Crystal & Space group & Case & Functional & Remark & Result \\
\hline
Sn3Ge4Si3 & Imm2 & B substituting for Sn (site 2 of 3), 1 in 9 & GGA-PBEsol & - & near-Fermi-level density of states (DOS, window half-width ≈ 0.4 eV) 0.144 states/eV per atom \\
Ag$_{2}$Au & I4/mmm, No. 139 & neutral vacant Au site, supercell size: 27 atoms & LDA & - & near-Fermi-level density of states (DOS, window half-width ≈ 0.4 eV) 0.258 states/eV per atom \\
Ga$_{3}$Zn$_{3}$Zr$_{2}$ & Pmmm, No. 47 & neutral vacant Ga site (next to 2 Ga, 6 Zn and 4 Zr), supercell size: 32 atoms & r²SCAN & - & near-Fermi-level density of states (DOS, window half-width ≈ 0.4 eV) 0.312 states/eV per atom \\
Rh$_{5}$NiMg$_{5}$P & C2/m, No. 12 & middle impurity pair & HSE06 & - & near-Fermi-level density of states (DOS, window half-width ≈ 0.4 eV) 0.219 states/eV per atom \\
ZnCd$_{6}$S$_{4}$Se$_{3}$ & R3m, No. 160 & S-site As (site 3 of 4), substituted fraction x = 1/12 & HSE06 & doubtful: a missing or small moment may come from starting with too little spin, or none & substitution energy 2.71 eV \\
Ni$_{4}$PdCo$_{2}$Fe & P$\bar{4}$m2, No. 115 & - & r²SCAN+rVV10 & - & near-Fermi-level density of states (DOS, window half-width ≈ 0.4 eV) 0.777 states/eV per atom; spin polarization around the Fermi energy -64.77 %; largest local magnetic moment (spin contribution) 3.050 μ_B \\
Ca2CrN3 & P-1 & (100) surface, 14.1 Å film & TASK & - & ionization potential (IP) 1.91 eV \\
SnCdAg$_{2}$S$_{2}$Se$_{2}$ & P1, No. 1 & - & HSE06 & - & calculated electronic band gap 0.93 eV \\
Al$_{3}$BP$_{3}$As & Pmm2, No. 25 & P-site Sn (next to 2 Al and 2 B), substituted fraction x = 1/12 & LMBJ & - & total spin moment m$_{s}$ of the cell 1 μ_B; largest local magnetic moment (spin contribution) 0.279 μ_B \\
CuAg$_{3}$ & P4/nmm, No. 129 & Cu-site Au, 12.5% Au doping & r²SCAN & - & a 2.879 Å; cell parameter along the c axis 15.50 Å; avg. dopant–NN distance (13 neighbors) 2.792 Å; per-atom volume change ΔV/V$_{0}$ 1.524 % \\
GdNbO4 & C2/c & P substituting for O (3-fold site), 1 in 16 & HSE06 & doubtful: the run may have ended in a false, metastable or unconverged electronic or spin state & total spin moment m$_{s}$ of the cell 29 μ_B \\
LuY$_{3}$Si$_{4}$ & Cm, No. 8 & - & r²SCAN & - & near-Fermi-level density of states (DOS, window half-width ≈ 0.4 eV) 0.532 states/eV per atom; G$_{H}$ 67.00 GPa; Young's modulus (Voigt–Reuss–Hill average) 161.4 GPa; Hill-averaged Poisson ratio 0.204; longitudinal wave speed c$_{L}$ in a polycrystal 5.786 km/s; aggregate shear-wave velocity V$_{S}$ 3.527 km/s \\
ZnIr$_{4}$Fe & P4/mmm, No. 123 & (101)-oriented surface, thickness t = 10.5 Å & GGA-PBEsol & not the ground state & γ$_{surf}$ 2.67 J m⁻² \\
ZnBeSe$_{2}$ & Pmn2$_{1}$, No. 31 & (010)-oriented surface, thickness t = 7.6 Å & HSE06 & - & ionization potential (IP) 6.22 eV \\
Cu$_{2}$NiCo$_{2}$ & I4mm, No. 107 & - & GGA-PBEsol & - & magnetic moment 0.76 μB per atom \\
CuNi$_{3}$ & Cmmm, No. 65 & neutral vacant Cu site, Ni-rich limit, 32-atom supercell & r²SCAN & doubtful & formation energy E$_{f}$ 1.56 eV \\